First-principles data

Ge7C (Amm2) by PBEsol → formation energy 0.33 eV/atom
MgPr2Ni9 (R3m) by PBE → formation energy -0.28 eV/atom
CuCdGe2O6 (R3) by LDA (remark: doubtful: the run may have ended in a false, metastable or unconverged electronic or spin state) → formation energy -1.56 eV/atom
NaLiTa2O6 (Cmmm) by SevenNet-l3i5 (machine-learned potential) → formation energy -2.63 eV/atom
Tl2TeI6 (Fm-3m) by LDA → formation energy -0.60 eV/atom
W2MoS9 (P-3m1) by PBEsol → formation energy -0.03 eV/atom
Li2TaNbO6 (R-3) by LDA (remark: doubtful: it includes the strain energy of another functional's geometry) → formation energy -2.93 eV/atom
YHf2Nb (Pmm2) by PBE → formation energy 0.21 eV/atom
OsRu3Sb8 (C2/m) by PBEsol → formation energy -0.20 eV/atom
W2CoNiSi8 (P2/m) by LAK (remark: doubtful: it includes the strain energy of another functional's geometry) → formation energy 0.06 eV/atom
Na2HfMoO6 (R3) by PBE (remark: doubtful: it includes the strain energy of another functional's geometry) → formation energy -2.38 eV/atom
Al2SeS (R3m) by MACE-MPA-0+D3(BJ) (machine-learned potential) → formation energy -0.77 eV/atom
Cs3KAg2Bi2 (Pm) by RPBE (remark: doubtful: it includes the strain energy of another functional's geometry) → formation energy -0.32 eV/atom
Ba2TiSnO6 (P4/mmm) by SCAN (remark: doubtful: it includes the strain energy of another functional's geometry) → formation energy -3.01 eV/atom
Ti2WMoSi4 (Pm) by RPBE (remark: doubtful: it includes the strain energy of another functional's geometry) → formation energy -0.42 eV/atom
MgCu2Zn3O6 (R3) by SevenNet-l3i5 (machine-learned potential) → formation energy -1.24 eV/atom
Pt3NiSi4 (Pm) by PET-OMat-S (machine-learned potential) → formation energy -0.61 eV/atom
Sn5SSeTe3 (I4mm) by PET-OMAD-S (machine-learned potential) → formation energy -0.33 eV/atom
Li2GeO3 (Cmc21) by LDA (remark: doubtful: it includes the strain energy of another functional's geometry) → formation energy -2.20 eV/atom
InGa2Sb3 (P3m1) by PBE → formation energy -0.13 eV/atom
B3Al2P3As2 (Imm2) by PBEsol → formation energy -0.14 eV/atom
Sn7Ge2Si7 (P3m1) by LDA (remark: doubtful: it includes the strain energy of another functional's geometry) → formation energy 0.16 eV/atom
Si2CGe (P-4m2) by PET-OMAD-S (machine-learned potential) → formation energy 0.21 eV/atom
B2 PtAl (Pm-3m) by r²SCAN → formation energy -1.00 eV/atom; vs experiment: PtAl (P213): formation enthalpy -1.04 eV/atom (298 K)